Calculations on an In atom (bonded to 5 O; to 6 O without the defect; 2.61 Å from the defect) at an O vacancy holding two H (charge +2; as one H on metal and a hydroxyl; the missing O was bonded to 4 In and 1 Zn; nearest metals Zn at 2.0 Å, In at 2.3 Å, In at 2.6 Å, In at 2.7 Å and In at 2.8 Å) in a-InZnO (In:Zn = 5:1) with LAK on r²SCAN geometries (remark: such values missed their lab check, which had only other elements; a learned potential made the glass) yield a ¹¹⁵In NMR quadrupolar coupling parameter C_Q of -212 MHz.

Calculations on an In atom (bonded to 5 O; to 6 O without the defect; 2.46 Å from the defect) at an O vacancy holding one H (charge +1; as H on metal; the missing O was bonded to 2 In and 2 Zn; nearest metals Zn at 1.9 Å, In at 2.1 Å, In at 2.5 Å, Zn at 3.0 Å and Ga at 3.4 Å) in amorphous indium gallium zinc oxide with an atomic ratio of In:Ga:Zn = 1:1:2 with r²SCAN (remark: such values missed their lab check, which had only other elements; a learned potential made the glass) yield a ¹¹⁵In NMR quadrupolar coupling parameter C_Q of -250 MHz and a ηQ of 0.81.

Calculations on an In atom (bonded to 4 O and 1 H; to 5 O without the defect; 1.92 Å from the defect) at an O vacancy holding one H (charge -1; as H on metal; the missing O was bonded to 3 In and 1 Zn; nearest metals Zn at 1.8 Å, In at 2.2 Å, In at 2.7 Å, In at 2.8 Å and In at 3.4 Å) in amorphous indium gallium zinc oxide with an atomic ratio of In:Ga:Zn = 2:1:1 with LAK on r²SCAN geometries (remark: such values missed their lab check, which had only other elements; a learned potential made the glass; it may ionize in a larger cell; metals trap two of the electrons, and in HSE06 such forms are almost never as stable as charge +1) yield a ¹¹⁵In NMR quadrupolar coupling parameter C_Q of -173 MHz.

Calculations on an In atom (bonded to 6 O at 2.10 to 2.42 Å) in amorphous In-Ga oxide (In:Ga = 2:1) (defect-free, quenched sample 1) with r²SCAN (remark: such values missed their lab check, which had only other elements; a learned potential made the glass) yield a ¹¹⁵In NMR quadrupolar coupling parameter C_Q of 220 MHz and a ηQ of 0.44.

Calculations on an In atom (bonded to 5 O; 2.82 Å from the defect) at interstitial H (charge +1; as a hydroxyl; nearest metals In at 2.6 Å, In at 2.6 Å, In at 2.7 Å, In at 2.8 Å and Zn at 3.5 Å) in amorphous indium gallium zinc oxide with an atomic ratio of In:Ga:Zn = 5:1:6 with HSE06 on r²SCAN geometries (remark: such values missed their lab check, which had only other elements; a learned potential made the glass; includes a lasting rearrangement of the glass) yield a ¹¹⁵In NMR quadrupolar coupling parameter C_Q of 206 MHz.

With LAK on r²SCAN geometries, we obtain for an In atom (bonded to 5 O; 2.63 Å from the defect) at interstitial H (charge +1; as a hydroxyl; nearest metals Zn at 2.5 Å, In at 2.6 Å, In at 2.6 Å, In at 2.7 Å and Ga at 2.9 Å) in amorphous InGaZnO4 of low density (5.53 g/cm³) (remark: such values missed their lab check, which had only other elements; a learned potential made the glass) a ¹¹⁵In NMR quadrupolar coupling parameter C_Q of 338 MHz.

With r²SCAN, we obtain for an In atom (bonded to 6 O; 3.93 Å from the defect) at interstitial H (charge +1; as a hydroxyl; nearest metals Zn at 2.4 Å, Zn at 2.6 Å, In at 2.6 Å, In at 2.8 Å and In at 3.0 Å) in a-InZnO (In:Zn = 1:1) (remark: such values missed their lab check, which had only other elements; a learned potential made the glass) a ¹¹⁵In NMR quadrupolar coupling parameter C_Q of -245 MHz and a ηQ of 0.73.

Calculations on an In atom (bonded to 6 O at 2.10 to 2.52 Å) in amorphous indium gallium zinc oxide with an atomic ratio of In:Ga:Zn = 10:1:1 (defect-free, quenched sample 4) with HSE06 on r²SCAN geometries (remark: such values missed their lab check, which had only other elements; a learned potential made the glass) yield a ¹¹⁵In NMR quadrupolar coupling parameter C_Q of 249 MHz.

Calculations on an In atom (bonded to 6 O at 2.05 to 2.54 Å) in amorphous In2O3 (defect-free, quenched sample 3) with LAK on r²SCAN geometries (remark: such values missed their lab check, which had only other elements; a learned potential made the glass) yield a ¹¹⁵In NMR quadrupolar coupling parameter C_Q of 297 MHz.

Calculations on an In atom (bonded to 6 O; 3.46 Å from the defect) at an O vacancy (charge 0; the missing O was bonded to 3 In and 1 Ga; nearest metals In at 2.0 Å, In at 2.1 Å, In at 2.3 Å, Ga at 2.6 Å and In at 3.5 Å) in amorphous In-Ga-Zn oxide (In:Ga:Zn = 5:1:3) with HSE06 on r²SCAN geometries (remark: such values missed their lab check, which had only other elements; a learned potential made the glass; it may ionize in a larger cell) yield a ¹¹⁵In NMR quadrupolar coupling parameter C_Q of -160 MHz.

Calculations on an In atom (bonded to 5 O; 3.60 Å from the defect) at an O vacancy holding one H (charge +1; as H on metal; the missing O was bonded to 1 In, 2 Ga and 1 Zn; nearest metals Ga at 1.8 Å, Zn at 2.0 Å, Ga at 2.3 Å, In at 2.6 Å and In at 3.3 Å) in amorphous indium gallium zinc oxide with an atomic ratio of In:Ga:Zn = 2:1:3 with HSE06 on r²SCAN geometries (remark: such values missed their lab check, which had only other elements; a learned potential made the glass) yield a ¹¹⁵In NMR quadrupolar coupling parameter C_Q of 252 MHz.

With r²SCAN with semicore states, we obtain for an In atom (bonded to 6 O at 2.11 to 2.37 Å) in amorphous indium gallium zinc oxide with an atomic ratio of In:Ga:Zn = 3:1:1 (defect-free, quenched sample 4) (remark: such values missed their lab check, which had only other elements; a learned potential made the glass) a ¹¹⁵In NMR quadrupolar coupling parameter C_Q of 176 MHz.

With LAK on r²SCAN geometries, we obtain for an In atom (bonded to 6 O; 2.57 Å from the defect) at interstitial H (charge -1; as a hydroxyl; nearest metals Ga at 2.5 Å, In at 2.6 Å, In at 2.8 Å, In at 2.9 Å and In at 3.0 Å) in a-InGaO (In:Ga = 1:1) (remark: such values missed their lab check, which had only other elements; a learned potential made the glass; metals trap two of the electrons, and in HSE06 such forms are almost never as stable as charge +1; includes a lasting rearrangement of the glass) a ¹¹⁵In NMR quadrupolar coupling parameter C_Q of -253 MHz.

Calculations on an In atom (bonded to 5 O; 2.69 Å from the defect) at interstitial H (charge -1; as a hydroxyl; nearest metals Zn at 2.3 Å, Zn at 2.3 Å, Zn at 2.5 Å, In at 2.7 Å and In at 3.1 Å) in amorphous indium gallium zinc oxide with an atomic ratio of In:Ga:Zn = 4:2:3 with LAK on r²SCAN geometries (remark: such values missed their lab check, which had only other elements; a learned potential made the glass; it may ionize in a larger cell; metals trap two of the electrons, and in HSE06 such forms are almost never as stable as charge +1) yield a ¹¹⁵In NMR quadrupolar coupling parameter C_Q of 200 MHz.

With r²SCAN, we obtain for an In atom (bonded to 4 O at 2.01 to 2.10 Å) in amorphous In-Ga-Zn oxide (In:Ga:Zn = 2:2:1) (defect-free, quenched sample 2) (remark: such values missed their lab check, which had only other elements; a learned potential made the glass) a ¹¹⁵In NMR quadrupolar coupling parameter C_Q of 241 MHz and a ηQ of 0.67.

Calculations on an In atom (bonded to 6 O and 1 H; to 6 O without the defect; 2.40 Å from the defect) at an O vacancy holding two H (charge 0; as two H on metals; the missing O was bonded to 2 In and 1 Zn; nearest metals In at 2.0 Å, Zn at 2.3 Å, In at 2.4 Å, Ga at 2.8 Å and Ga at 3.4 Å) in amorphous indium gallium zinc oxide with an atomic ratio of In:Ga:Zn = 3:2:1 with LAK on r²SCAN geometries (remark: such values missed their lab check, which had only other elements; a learned potential made the glass) yield a ¹¹⁵In NMR quadrupolar coupling parameter C_Q of 137 MHz.

Calculations on an In atom (bonded to 6 O at 2.09 to 2.41 Å) in a-InGaO (In:Ga = 1:2) (defect-free, quenched sample 2) with LAK on r²SCAN geometries (remark: such values missed their lab check, which had only other elements; a learned potential made the glass; the sign means little, as η is near 1) yield a ¹¹⁵In NMR quadrupolar coupling parameter C_Q of -155 MHz.

Calculations on an In atom (bonded to 6 O; 3.25 Å from the defect) at an O vacancy holding two H (charge +2; as one H on metal and a hydroxyl; the missing O was bonded to 3 In; nearest metals In at 1.8 Å, In at 2.2 Å, In at 2.3 Å, In at 3.7 Å and In at 3.7 Å) in amorphous In-Ga oxide (In:Ga = 3:1) with LAK on r²SCAN geometries (remark: such values missed their lab check, which had only other elements; a learned potential made the glass) yield a ¹¹⁵In NMR quadrupolar coupling parameter C_Q of 143 MHz.

Calculations on an In atom (neighbours O at 2.12, 2.14, 2.20 and 2.38 Å; H at 1.74 Å; nearest metal Zn at 3.10 Å; 1.74 Å from the defect) at an O vacancy holding one H (charge -1; as H on metal; the missing O was bonded to 3 In; nearest metals In at 2.1 Å, In at 2.1 Å, In at 2.2 Å, Ga at 3.3 Å and In at 3.3 Å) in amorphous In-Ga-Zn oxide (In:Ga:Zn = 2:1:2) with HSE06 on r²SCAN geometries (remark: such values missed their lab check, which had only other elements; a learned potential made the glass; metals trap two of the electrons, and in HSE06 such forms are almost never as stable as charge +1) yield a ¹¹⁵In NMR quadrupolar coupling parameter C_Q of 272 MHz and a ηQ of 0.81.

Calculations on an In atom (bonded to 6 O; 3.31 Å from the defect) at interstitial H (charge -1; as a hydroxyl; nearest metals Zn at 2.2 Å, Zn at 2.4 Å, Zn at 2.4 Å, In at 2.6 Å and Zn at 2.7 Å) in a-InZnO (In:Zn = 1:3) with r²SCAN (remark: such values missed their lab check, which had only other elements; a learned potential made the glass; it may ionize in a larger cell; metals trap two of the electrons, and in HSE06 such forms are almost never as stable as charge +1; includes a lasting rearrangement of the glass) yield a ¹¹⁵In NMR quadrupolar coupling parameter C_Q of -288 MHz and a ηQ of 0.31.

Calculations on an In atom (bonded to 6 O; 2.90 Å from the defect) at an O vacancy holding one H (charge -1; as H on metal; the missing O was bonded to 2 In and 1 Ga; nearest metals In at 1.7 Å, In at 1.8 Å, In at 2.1 Å, In at 3.0 Å and In at 3.6 Å) in amorphous In-Ga-Zn oxide (In:Ga:Zn = 4:1:1) with HSE06 on r²SCAN geometries (remark: such values missed their lab check, which had only other elements; a learned potential made the glass; it may ionize in a larger cell; metals trap two of the electrons, and in HSE06 such forms are almost never as stable as charge +1; the sign means little, as η is near 1) yield a ¹¹⁵In NMR quadrupolar coupling parameter C_Q of 145 MHz.

With LAK on r²SCAN geometries, we obtain for an In atom (bonded to 6 O at 2.05 to 2.50 Å) in amorphous indium gallium zinc oxide with an atomic ratio of In:Ga:Zn = 2:3:1 (defect-free, quenched sample 1) (remark: such values missed their lab check, which had only other elements; a learned potential made the glass) a ¹¹⁵In NMR quadrupolar coupling parameter C_Q of 334 MHz.